Calculated properties

| Formula | Space group | Case | Method | Remark | Result |
|---|---|---|---|---|---|
| Sc<sub>3</sub>CdC<sub>2</sub> | P6<sub>3</sub>/mmc, #194 | - | r2SCAN meta-GGA | - | heat of formation -0.54 eV per atom |
| AlSiCN | Pmc2<sub>1</sub>, #26 | (010) slab | r2SCAN+rVV10 | about 0.8 eV more on a face of like energy | IE (semilocal DFT) 4.10 eV; electron affinity (semilocal DFT) 1.86 eV |